r²SCAN+rVV10 on rescaled rev-vdW-DF2 geometries run on P in place of one Ni atom 1.7 Å below the ferromagnetic Ni(100) surface (remark: the same calculation in rev-vdW-DF2 missed its lab check on pure metals) finished: formation energy of substitutional P on the Ni site relative to PH₃(g) − 3/2 H₂(g) and ferromagnetic Ni(s) = -1.02 eV, energy change on moving the impurity to this site from an equivalent site 5.2 Å below the surface = 0.10 eV